Computed values

chalcopyrite As₂CdSi [I4̄2d], substitutional W on the Cd site (W_Cd), 1 in 8 by DFT-HSE06 (remark: doubtful: it includes the strain energy of another functional's geometry) → substitution energy E_sub 3.66 eV
PbSnTe2 [Amm2], Ga substituting for Sn, 1 in 6 by DFT (LDA) (remark: doubtful: it includes the strain energy of another functional's geometry) → substitution energy E_sub 0.53 eV
wolframite-type O₄ScTa, substitutional Nb on the Ta site (Nb_Ta), 1 in 4 by DFT-PBEsol → substitution energy E_sub 0.65 eV
ordered Cd₀.₄Zn₀.₆S₀.₂Se₀.₈ [R3m], substitutional Mg on the Cd site (Mg_Cd) (next to 3 S and 1 Se), 1 in 8 by SOGGA → substitution energy E_sub -1.43 eV
Hf₅Si₄ [P4₁2₁2], substitutional Sn on the Si site (Sn_Si) (site 1 of 2), 1 in 16 by DFT-r2SCAN → substitution energy E_sub 1.69 eV
Pt₂Se₄Te₂V [C2/m], substitutional I on the Te site (I_Te), 1 in 6 by r2SCAN+D3(BJ) → substitution energy E_sub -0.04 eV
AuK₂Sb [Cmcm], substitutional Cd on the Au site (Cd_Au), 1 in 8 by mBEEF (remark: doubtful: it includes the strain energy of another functional's geometry) → substitution energy E_sub 1.30 eV
Ca2IrNi4Sb3 [C222], Fe substituting for Ni (site 3 of 3), 1 in 12 by r2SCAN+rVV10 → substitution energy E_sub 0.30 eV
In2Ga4Te5Se, I substituting for Te (site 3 of 5) in a sheet, 1 in 15 by DFT-r2SCAN (remark: doubtful) → substitution energy E_sub 0.85 eV
CdSe₃Te₃Zn₅ [Cm], substitutional Au on the Zn site (Au_Zn) (site 3 of 5), 1 in 15 by rSCAN (remark: doubtful: it includes the strain energy of another functional's geometry) → substitution energy E_sub 2.15 eV
Se₆Sn₂Zr [P3̄m1], substitutional Cl on the Se site (Cl_Se) (site 3 of 3), 1 in 24 by PET-OMat-S+D3(BJ) (machine-learned potential) → substitution energy E_sub -1.05 eV
Ta3Nb3W2C4 [P3m1], Pb substituting for Ta (site 2 of 3), 1 in 12 by SCAN+rVV10 (remark: doubtful: it includes the strain energy of another functional's geometry) → substitution energy E_sub 4.22 eV
α-C₂SiTi₃, substitutional Ge on the C site (Ge_C), 1 in 16 by r2SCAN+D3(BJ)-ATM → substitution energy E_sub 4.22 eV
Cu₂LaLuO₂Se₂ [P4mm], substitutional P on the Se site (P_Se) (site 2 of 2), 1 in 8 by DFT-HSE06 (remark: doubtful: it includes the strain energy of another functional's geometry) → substitution energy E_sub 1.65 eV
Nb5Si3 [Fmmm], Mg substituting for Si (9-fold site), 1 in 12 by r2SCAN+rVV10 → substitution energy E_sub 3.42 eV
Hf3Ni2Si4 [C2/m], As substituting for Si (3-fold site), 1 in 12 by DFT-HSE06 → substitution energy E_sub 0.73 eV